First-principles data

HfNbV4 in F-43m was studied in MACE-MPA-0 (machine-learned potential) (remark: without LO-TO splitting), where its highest zone-center phonon frequency equals 195 cm-1.
Within PBEsol, B5P2AsBi2 in C2 (remark: without LO-TO splitting) is found to have a highest zone-center phonon frequency of 735 cm-1.
SbTaO4 in Cmc21 was studied in r²SCAN (remark: without LO-TO splitting), where its highest zone-center phonon frequency equals 909 cm-1.
Na2Rh in Fm-3m (at 4 GPa) was studied in r²SCAN (remark: doubtful; without LO-TO splitting), where its highest zone-center phonon frequency equals 202 cm-1.